r2SCAN meta-GGA run on Mg3HgS2SeTe (Cm) finished: average distance from Hg to its 4 nearest neighbors = 2.640 Å, average distance from Mg to its 4 nearest neighbors = 2.584 Å
r2SCAN meta-GGA run on Hg3ZnSeTe3 (Cm) finished: average distance from Hg to its 4 nearest neighbors = 2.798 Å